Computed values

Task: estimate the hybrid DFT (HSE06) result for Ba3OS2 in P-3m1, no. 164.
Answer: formation energy per atom -2.3 eV atom⁻¹

Q: What does HSE06+D3(BJ) give for W4Se5STe2 in P1?
A: The formation energy per atom is -0.5 eV atom⁻¹.

Q: What does DFT-PBEsol give for Rb2SbF5 in Cmcm, no. 63?
A: The formation energy per atom is -2.6 eV atom⁻¹.

Task: estimate the PET-OMat-S (machine-learned potential) result for Sc2Co3Al in R-3m, no. 166.
Answer: formation energy per atom -0.4 eV atom⁻¹

Task: estimate the DFT-PBEsol result for Zn6TaV3O16 in Cm, no. 8.
Answer: formation energy per atom -2.0 eV atom⁻¹

Q: What does DFT (r2SCAN) give for Ag2ZnZrTe4 in I-4?
A: The formation energy per atom is -0.5 eV atom⁻¹.

Q: What does optB86b-vdW give for Mg6AgGa in I4/mmm?
A: The formation energy per atom is -0.1 eV atom⁻¹.

Q: What does r²SCAN+rVV10 give for VRuCoSi3 in R3m?
A: The formation energy per atom is -0.3 eV atom⁻¹.

Task: estimate the optB88-vdW result for La2P in I4_1/amd, no. 141 (remark: doubtful: it includes the strain energy of another functional's geometry).
Answer: formation energy per atom -1.0 eV atom⁻¹

Task: estimate the rVV10 result for ZrW2O8 in P-3m1, no. 164 (remark: doubtful: it relaxed to a cell whose proportions differ from the given one's by over 8%).
Answer: formation energy per atom -2.6 eV atom⁻¹

Q: What does DFT (r2SCAN) give for Ga2AlBP4 in P-42m, no. 111?
A: The formation energy per atom is -0.4 eV atom⁻¹.

Task: estimate the DFT (r2SCAN) result for MgHgS2 in P3m1.
Answer: formation energy per atom -0.9 eV atom⁻¹